DFT results

optB88-vdW//rev-vdW-DF2 run on N₂H₄* → NH₂NH* + H* on Rh(211) at an hfac precoverage of 1.7 nm⁻², 1.78 nm² cell, hfac: hexafluoroacetylacetonate (remark: the same calculation in rev-vdW-DF2 missed its lab check on clean surfaces' barriers; the layer rearranges into a higher form than its reference, and a lower one may exist; the layer has a lower arrangement that the search missed; the barrier may be too high, as the path starts above the reactants' lowest state; the search may have missed a lower arrangement of the layer) finished: activation energy from the adsorbed reactant = 1.42 eV, reverse activation energy relative to the separately adsorbed products = 1.21 eV
r2SCAN+rVV10//rev-vdW-DF2 run on the reaction MoF6* → MoF5* + F* on Mo(110) precovered with 23.2 B per nm², 1.12 nm² cell (remark: the same calculation in rev-vdW-DF2 missed its lab check on clean surfaces' barriers; only an estimate, as no saddle converged) finished: activation energy from the adsorbed reactant = 0.18 eV
RPBE//rev-vdW-DF2 run on elementary step Ir(CH₂CHCH₂)₃* → Ir(CH₂CHCH₂)₂(CH₂CHCH)* + H* on CH₂CHCH₂-covered Ir(111) with 3.1 preadsorbed CH₂CHCH₂ per nm², 1.61 nm² cell (remark: the barrier may be far too high, as the path may not begin at the reactant's lowest pose; the reactant is unbound in this method, so this means little) finished: activation energy from the adsorbed reactant = 0.46 eV
RPBE//rev-vdW-DF2 run on the reaction Ru(dmbd)(CO)3* → Ru(CH3C(CH)C(CH2)CH3)(CO)3* + H* on Ru(10-15) precovered with 11.8 H per nm², 1.69 nm² cell, dmbd: 2,3-dimethylbutadiene (remark: an adsorbed state may be short-lived; it may split as it lands; the reactant is unbound in this method, so this means little) finished: activation energy from the adsorbed reactant = 0.96 eV
r2SCAN+rVV10//rev-vdW-DF2 run on SiHCl₃* → SiHCl₂* + Cl* on Si-precovered Co/Si-terminated CoSi(100) (13.7 Si/nm²), 1.17 nm² cell (remark: the same calculation in rev-vdW-DF2 missed its lab check on clean surfaces' barriers; the saddle is mainly another motion than the bond's breaking; the slab's lower magnetic state isn't used) finished: activation energy from the adsorbed reactant = 0.69 eV, reverse activation energy relative to the separately adsorbed products = 1.76 eV, E_TS − E(gas-phase reactant) = 0.24 eV
r2SCAN+rVV10//rev-vdW-DF2 run on the reaction Al(dmap)I* → AlI* + dmap* on Al-terminated NiAl(100), dmap: 1-dimethylamino-2-propoxide (remark: the same calculation in rev-vdW-DF2 missed its lab check; the barrier may be far too high, as the path may not begin at the reactant's lowest pose; DFT didn't follow the whole path) finished: activation energy from the adsorbed reactant = 0.87 eV
optB88-vdW//rev-vdW-DF2 run on SiH₂I₂(ads) → SiH₂I(ads) + I(ads) on NiSi₂(111) (Si termination, Ni precoverage 15.6 nm⁻²), 1.15 nm² cell (remark: the same calculation in rev-vdW-DF2 missed its lab check on clean surfaces' barriers; an adsorbed state may be short-lived; it may split as it lands) finished: activation energy from the adsorbed reactant = 0.07 eV
rev-vdW-DF2 run on MoCl₅(ads) → MoCl₄(ads) + Cl(ads) on Mo₃Si(110) (Si termination, Mo precoverage 17.7 nm⁻²), 1.35 nm² cell (remark: this method missed its lab check on clean surfaces' barriers; an adsorbed state may be short-lived; it may split as it lands; a reactant or product has no intact minimum; further bonds break past the saddle) finished: activation energy from the adsorbed reactant = 0.06 eV
rev-vdW-DF2 run on the reaction Si2H6* → 2 SiH3* on Si-terminated C54-TiSi2(111) precovered with 15.4 F per nm², 1.36 nm² cell (remark: this method missed its lab check on clean surfaces' barriers; the surface itself rearranges; the layer rearranges into a lower form than its reference; it may split as it lands; the layer has a lower arrangement that the search missed; counts from the reactant's rearranged layer; the top may be too high, as its layer is in a higher form than the reactant's; may include a further rebuilding of the surface; only an estimate, as no saddle converged) finished: activation energy from the adsorbed reactant = 3.06 eV
RPBE//rev-vdW-DF2 run on MoF₂* → MoF* + F* on the Mo/Si-terminated (110) surface of tetragonal MoSi₂ finished: activation energy from the adsorbed reactant = 0.56 eV
rev-vdW-DF2 run on reaction dmap* → CH3N(CH3)CH2C(CH3)O* + H* on Ni-terminated δ-Ni2Si(100) (axes b < a < c) precovered with 15.3 Si per nm², 1.05 nm² cell, dmap: 1-dimethylamino-2-propoxide (remark: this method missed its lab check on clean surfaces' barriers; a structure isn't fully relaxed) finished: activation energy from the adsorbed reactant = 2.04 eV, change in transition-state energy from the clean surface, with both energies relative to the gas = 0.92 eV
rev-vdW-DF2 run on the reaction Ti(CH3)Cp2* → TiCp2* + CH3* on N/Ti-terminated TiN(100) (remark: this method missed its lab check; the barrier may be far too high, as the path may not begin at the reactant's lowest pose) finished: activation energy from the adsorbed reactant = 1.40 eV